First-principles data

Calculations on an O atom (bonded to 4 Zn; 3.76 Å from the defect) at an O vacancy holding two H (charge +2; as one H on metal and a hydroxyl; the missing O was bonded to 1 In and 3 Zn; nearest metals Zn at 1.7 Å, In at 1.9 Å, Zn at 2.2 Å, Zn at 2.7 Å and In at 3.3 Å) in amorphous In-Zn oxide (In:Zn = 1:2) with r2SCAN meta-GGA (remark: not checked against measurements; a learned potential made the glass; without the cell's charged background, about 0.2 eV higher per unit of positive charge; with the core hole its sign may differ) yield an initial-state contribution to the O 1s binding energy shift from the average over O atoms in the defect-free film of -0.24 eV and a ΔEB(O 1s, initial state) with respect to the same site in the defect-free cell of 0.02 eV.
With r2SCAN meta-GGA, we obtain for an O atom (bonded to 3 In and 1 Zn; 3.13 Å from the defect) at interstitial H (charge -1; as H on metal; nearest metals Zn at 1.7 Å, Zn at 1.8 Å, Zn at 2.4 Å, Zn at 3.0 Å and Zn at 3.3 Å) in In-Zn-O in the amorphous phase (In:Zn at. ratio 1:3) (remark: not checked against measurements; a learned potential made the glass; it may ionize in a larger cell; usually not the lowest form at this charge; without the cell's charged background, about 0.2 eV higher per unit of positive charge; with the core hole its sign may differ) an initial-state contribution to the O 1s binding energy shift from the average over O atoms in the defect-free film of 0.04 eV and a ΔEB(O 1s, initial state) with respect to the same site in the defect-free cell of -0.01 eV.
With r2SCAN meta-GGA, we obtain for an O atom (bonded to 2 Ga and 1 Zn; 3.14 Å from the defect) at an O vacancy holding one H (charge -1; as H on metal; the missing O was bonded to 3 Ga; nearest metals Ga at 1.5 Å, Ga at 1.7 Å, Ga at 2.1 Å, Zn at 3.6 Å and Ga at 3.6 Å) in amorphous Ga-Zn oxide (Ga:Zn = 2:1) (remark: not checked against measurements; a learned potential made the glass; metals trap two of the electrons; without the cell's charged background, about 0.2 eV higher per unit of positive charge; with the core hole its sign may differ) an initial-state contribution to the O 1s binding energy shift from the average over O atoms in the defect-free film of -0.22 eV and a ΔEB(O 1s, initial state) with respect to the same site in the defect-free cell of -0.34 eV.
With r2SCAN meta-GGA, we obtain for an O atom (bonded to 1 In and 2 Ga; 2.09 Å from the defect) at an O vacancy holding two H (charge +2; as one H on metal and a hydroxyl; the missing O was bonded to 2 In and 1 Ga; nearest metals Ga at 1.9 Å, In at 2.7 Å, Ga at 3.0 Å, Ga at 3.2 Å and In at 3.4 Å) in In-Ga-O in the amorphous phase (In:Ga at. ratio 1:2) (remark: not checked against measurements; a learned potential made the glass; without the cell's charged background, about 0.2 eV higher per unit of positive charge; with the core hole its sign may differ) an initial-state contribution to the O 1s binding energy shift from the average over O atoms in the defect-free film of 0.21 eV and a ΔEB(O 1s, initial state) with respect to the same site in the defect-free cell of 0.36 eV.